DFT results

| crystal | space group | case | method | remark | result |
|---|---|---|---|---|---|
| Ge (001) (2×1 phase, H-capped elsewhere) | - | band of the symmetric Ge-B stretch of BH2 bonded to two Ge (one mode per cell) at the reacting site after the step B2H6(g) → BH3* + BH3(g) (at the two atoms of one dimer (bare Ge and bare Ge)), 2.6 nm² supercell | rev-vdW-DF2 | the product may have lower forms | harmonic frequency 412 cm-1 |
| OH-terminated amorphous InGaZnO4 (6.9 OH nm⁻²) | - | loss peak (mostly the O-H stretch of hydrogen-bonded OH bonded to Ga) in the infrared difference spectrum (after less before, reacting groups only, field normal to the surface, 20 cm-1 line width) of the step O-ZrCl3* + H2O → O-ZrCl2(OH)* + HCl (earlier: ZrCl4 binds at O-H and loses Cl as HCl), 1.2 nm² supercell | r2SCAN+rVV10 | such values missed their lab check in r2SCAN+rVV10; one small patch, and a learned potential made the glass; other bonds also changed, which the equation doesn't show; the product may have lower forms | harmonic frequency 3652 cm-1 |
| anatase TiO2 | I41/amd | Ag migration by the interstitial mechanism, path: the lowest for long-range travel, charge +1 | hybrid DFT (HSE06) | not checked against measurements | minimum eigenvalue of ΔP_ij = P_ij(saddle) − ⟨P_ij(ground state)⟩, averaged over orientations, P being the elastic dipole tensor (positive for expansion) -6.4 eV; ΔP_2 (ΔP_1 ≤ ΔP_2 ≤ ΔP_3), principal values of the saddle-point elastic dipole minus the orientation-averaged ground-state dipole, positive = expansive 8.2 eV; largest eigenvalue of ΔP_ij = P_ij(saddle) − ⟨P_ij(ground state)⟩ averaged over orientations (positive for lattice expansion) 14.4 eV |
| monoclinic HfO2 | P2_1/c | H interstitial neighboring a W-for-Hf substitution, total magnetization (μB): 2 for q = +1, 1 for q = 0, metastable minimum for q = +1 | hybrid DFT (HSE06) | a lower electronic state was found; one vibration describes it poorly; such values missed their lab check | S (q = +1, from the q = 0 geometry) 30; 1D effective phonon energy ħΩ, charge +1, +1/0 CCD 100 meV; S (q = 0, from the q = +1 geometry) 27; 1D effective phonon energy ħΩ, charge 0, +1/0 CCD 87 meV |
| MoF6 on the Si-terminated (112) surface of tetragonal MoSi2 bearing 6.5 CH3 species per nm² | - | 1.24 nm² surface supercell | rev-vdW-DF2 | this method missed its lab check on clean surfaces; the surface itself rearranges; the layer rearranges into a higher form than its reference, and a lower one may exist; the layer has a lower arrangement that the search missed; may include a further rebuilding of the surface | chemisorption or physisorption energy (negative if bound) -0.95 eV |
| Mo-O bond breaking by HF2⁻(aq) in MoO3 modeled as a MoO2(OH)-OMoO2OH cluster | - | plus 6 explicit H2O, etchant conc. 1 M, route beginning with attachment of the incoming group to the metal | r2SCAN-D4/SMD//B3LYP-D4 | this method missed its lab check; includes the metal's uptake of water; the metal may hold too few waters; forms with a further bridge, which can be much lower, were left out | Gibbs energy change ΔG for forming the prereaction complex from the separated reactants at 25 °C -28.6 kJ mol⁻¹; first transition-state free energy referenced to the reactants at infinite separation (molybdenum–fluorine bond formation, 25 °C) -16.3 kJ mol⁻¹; ΔG(INT1) at 25 °C relative to separated reactants (scissile bond intact, incoming non-water ligand coordinated to the metal) -50.1 kJ mol⁻¹; free energy of the second transition state (Mo–F bond formation and hydrogen transfer) with respect to the isolated reactants at 25 °C -27.7 kJ mol⁻¹; ΔG(IM2) relative to isolated reactants (bond unbroken, new metal-bound group other than H₂O, T = 25 °C) -64.6 kJ mol⁻¹; free energy at 25 °C of the third activated complex (cleavage of the Mo-O bond) with the separated reactants taken as zero -28.2 kJ mol⁻¹ |
| amorphous indium-zinc oxide (2:1 In:Zn) | - | In atom (bonded to 5 O; 2.98 Å from the defect) at an O vacancy (charge +2; the missing O was bonded to 2 In and 1 Zn; nearest metals In at 2.4 Å, Zn at 2.6 Å, In at 2.8 Å, In at 3.0 Å and In at 3.1 Å) | HSE06 on r2SCAN geometries | such values missed their lab check, which had only other elements; a learned potential made the glass | ¹¹⁵In C_Q 155 MHz |
| interstitial F atom beneath the ScSi(010) surface with Sc termination | - | cell axes with c < a < b, F density 1.7 nm⁻², best site 2.15 to 4.3 Å into the slab | BEEF-vdW on rescaled rev-vdW-DF2 geometries | the same calculation in rev-vdW-DF2 missed its lab check on pure metals | F absorption energy relative to gas-phase HF − ½ H2 (negative = exothermic) -0.48 eV; energy relative to adsorbed F 1.82 eV |
| ordered Hf0.5Zr0.5O2 | Pc | Sc-for-Hf substitution neighboring a C-for-O substitution, polar o-phase, (001) planes stacked Hf/Zr/Hf/Zr, q = +2, spin state S = 1/2, O site with a first shell of 1 Hf + 2 Zr at d_avg = 2.11 Å, local symmetry ~C1 | r2SCAN on HSE06 geometries | - | total net spin on carbon atoms 0.53 electrons; total net spin on hafnium atoms 0.00 electrons; total net spin on oxygen atoms 0.26 electrons; total net spin on scandium atoms 0.08 electrons; total net spin on zirconium atoms 0.12 electrons |
| an adlayer of atomic I on Al/Cu-terminated θ-CuAl2(101) | - | 1.41 nm² cell | r2SCAN+rVV10//rev-vdW-DF2 | not checked against measurements; the surface itself rearranges | integral formation energy per adsorbate at 5.7 nm⁻², referred to gaseous I2 -1.81 eV; integral formation energy per adsorbate at 7.1 nm⁻², referred to gaseous I2 -1.59 eV |
| Ga on As's site near the interface of Al2O3 on As-terminated GaAs(001) | - | 3.4 Å into the GaAs from interface 2, the lower As-terminated (001) face of GaAs against Al2O3, at a site bonded to 4 Ga | hybrid DFT (HSE06) | one site in one model | net magnetic moment (spin only) in charge state -2 0.00 μ_B; nearest-neighbour distance of the Ga atom (Ga–Ga), q = -2 2.408 Å; net atomic charge on the Ga atom from IAO population analysis, charge state -2 -0.38 e |
| the reaction O2* → 2 O* on Ir(111) precovered with 7.8 CO per nm² | - | 1.03 nm² cell | RPBE//rev-vdW-DF2 | any barrier to entering the layer is left out | E_TS relative to the gas-phase reactant -0.07 eV |
| pristine β-Si3N4(0001) | - | C atom (in C11H22HfN3; bonded to H, 2 C and Hf; one of 4 alike) of reacted HfCp(NMe2)3 (split into C11H22HfN3 (on N and Si) and H (on N)), adsorbed at an areal density of 0.67/nm² | HSE06 ΔSCF on r2SCAN+rVV10 geometries | not checked against measurements; the surface is metastable, as it has a lower form; other products may be lower | C 1s XPS chemical shift vs. C bonded to H, 2 C and Hf in the free HfCp(NMe2)3 molecule 0.33 eV |
| NbC | Fm-3m | B trapped at a vacancy of C, B adjacent to 6 Nb | DFT (r2SCAN) | rough, from a coarse k-mesh | relaxation volume 2.0 Å^3 |
| wurtzite AlN | - | Sb-for-N substitution, charge +1, spin 1/2, about C3v symmetry, nucleus: N with 4 Al at 1.87 to 1.92 Å, 3.29 Å from the atom with the most spin, mean of 3 alike | hybrid DFT (HSE06) | - | nitrogen-14 hyperfine interaction tensor eigenvalue closest to zero 4.25 MHz; ¹⁴N HFC principal value A_ii (second largest in magnitude) 4.31 MHz; A(¹⁴N) principal value (largest in magnitude) 10.2 MHz; part of the ¹⁴N hyperfine constant a_iso due to core-electron spin polarization -1.86 MHz |
| reaction Rh(CH2CHCHCH2)(Cp)* → Rh(Cp)* + CH2CHCHCH2* on Rh(211) precovered with 7.9 O per nm² | - | 1.78 nm² surface supercell | rev-vdW-DF2 | this method missed its lab check on clean surfaces' barriers; the surface itself rearranges; the layer rearranges into a higher form than its reference, and a lower one may exist; only an estimate, as no saddle converged | reaction barrier measured from the adsorbed reactant 0.51 eV; E_TS relative to the gas-phase reactant -1.43 eV |